First-principles data

We ran r2SCAN on W$_2$Ca$_2$N$_5$ (C2/m) (+4.5% [010]/[001] shear strain) and found that its DOS within ~0.2 eV of E$_F$ is 0.179 states/eV per atom, its energy relative to the unstrained structure is 5.684 meV per atom and its shearing stress is 2.735 GPa.

We ran OFR2 on PdMn (P4/mmm) (external pressure of 12 GPa) (remark: not the ground state) and found that its DOS within ~0.2 eV of E$_F$ is 0.377 states/eV per atom, its ⟨v$_F$⟩ is 6.552 10⁵ m/s, its spin polarisation in the vicinity of the Fermi level is -27.99 % and its largest local magnetic moment (spin contribution) is 3.894 Bohr magnetons. Measurements on PdMn (CuAuI type, P4/mmm) at ambient pressure find an ordered moment of 4.4 μB (for Mn, 298 K, neutron diffraction).

When TiNb2Ru4Al (R-3m) (-1% biaxial strain in the (0001) plane) is calculated with r2SCAN+D3(BJ)-ATM, the DOS within ~0.2 eV of E$_F$ is 0.312 states/eV per atom, the energy relative to the unstrained structure is 3.969 meV per atom and the average in-plane stress (σ$_{xx}$ + σ$_{yy}$)/2 (tensile > 0) is -4.372 GPa.

When Zr3Pd (Pm-3n) is calculated with HSE06, the DOS within ~0.2 eV of E$_F$ is 0.881 states/eV per atom, the G$_{Hill}$ is 23.67 GPa, the polycrystalline Young's modulus (Hill) is 66.65 GPa, the elastic tensor component C$_{11}$ is 187.9 GPa, the elastic tensor component C$_{12}$ is 87.34 GPa and the elastic tensor component C$_{44}$ is 13.53 GPa.